Computed values

Within LDA, Li3Se (P63/m) is found to have a TD-DFT optical penetration depth δp at λ = 30.4 nm of 585.8 nm, a TD-DFT optical penetration depth δp at λ = 58.4 nm of 54.7 nm, a R(30.4 nm) from TDDFT of 0.04 %, a R(58.4 nm) from TDDFT of 1.6 % and a ratio of the absorption depth at 30.4 nm to that at 58.4 nm of 10.7.